Bi2AuPd3Sb6 in R-3 by LDA -> D(E) averaged from about 0.4 eV below to about 0.4 eV above EF 0.408 states/eV per atom
Ga4PdPt3Ba2 in C222, point defect Pb(Ga) (site 2 of 3), 1 out of 12 by HSE06 -> D(E) averaged from about 0.4 eV below to about 0.4 eV above EF 0.421 states/eV per atom
TiHfSi4 in Pmma by r2SCAN+D3(BJ)-ATM -> D(E) averaged from about 0.4 eV below to about 0.4 eV above EF 0.244 states/eV per atom
Al3ZnAg4Sr2 in P-4m2 by PBEsol+D3(BJ) -> D(E) averaged from about 0.4 eV below to about 0.4 eV above EF 0.548 states/eV per atom
Zr2AuAg in I4/mmm by LDA -> D(E) averaged from about 0.4 eV below to about 0.4 eV above EF 0.963 states/eV per atom
Zn3AuHf4 in Pmm2, point defect Sc(Hf) (next to 2 Au, 6 Hf and 5 Zn), 1 out of 16 by PBEsol -> D(E) averaged from about 0.4 eV below to about 0.4 eV above EF 0.880 states/eV per atom
PbAu2Yb2 in P4/mbm, point defect Sn(Pb), 1 out of 6 by HSE06 -> D(E) averaged from about 0.4 eV below to about 0.4 eV above EF 0.376 states/eV per atom
WTaN in P4/nmm, point defect Sb(Ta), 1 out of 8 by LDA -> D(E) averaged from about 0.4 eV below to about 0.4 eV above EF 0.275 states/eV per atom
Bi3Ga in Pm-3m by r2SCAN -> D(E) averaged from about 0.4 eV below to about 0.4 eV above EF 0.509 states/eV per atom
V2Te3 in R-3c by r2SCAN+D3(BJ)-ATM -> D(E) averaged from about 0.4 eV below to about 0.4 eV above EF 0.726 states/eV per atom, highest spin moment of any atom 2.165 Bohr magnetons
PtCuF6 in P-31c by PBEsol -> D(E) averaged from about 0.4 eV below to about 0.4 eV above EF 0.401 states/eV per atom, near-EF spin polarization -79.35 %, highest spin moment of any atom 0.668 Bohr magnetons
Bi2Pd4Sr3Sb2 in P-3m1, point defect In(Bi), 1 out of 8 by HSEsol -> D(E) averaged from about 0.4 eV below to about 0.4 eV above EF 0.257 states/eV per atom
Au4Pd5Mg4 in P-1, point defect In(Pd) (next to 3 Au, 5 Mg and 4 Pd), 1 out of 10 by HSE06 -> D(E) averaged from about 0.4 eV below to about 0.4 eV above EF 0.260 states/eV per atom
Pt4Ni2Fe3 in Imm2 by PBEsol -> D(E) averaged from about 0.4 eV below to about 0.4 eV above EF 0.929 states/eV per atom, near-EF spin polarization -31.49 %, highest spin moment of any atom 2.876 Bohr magnetons, excess enthalpy over a mechanical mixture of I4/mmm Fe5Pt4 and I4/mmm Ni5Pt4 -60.84 meV atom⁻¹
Ru6Rh in C2/m by PBEsol -> D(E) averaged from about 0.4 eV below to about 0.4 eV above EF 1.046 states/eV per atom
Si6CGe5 in Pm, neutral Si vacancy (site 2 of 6), 24-atom cell by HSE06 -> D(E) averaged from about 0.4 eV below to about 0.4 eV above EF 0.129 states/eV per atom